Simulation summary

Within hybrid DFT (HSE06), Sr2GaSbO6 (space group I4/m) (remark: or more) is found to have a minimum vertical separation between the two lowest conduction bands near the CBM (HSE06) of 3 eV.

Fe6Ga2C (space group P4/mmm) was studied in DFT (r2SCAN), where its maximum on-site magnetic moment equals 2.75 Bohr magnetons, its μ_0M equals 0.61 T, its abs((N_↑ − N_↓)/(N_↑ + N_↓)) at E_F equals 8 % and its E(lowest non-FM order) − E(FM) equals -26 meV per magnetic atom.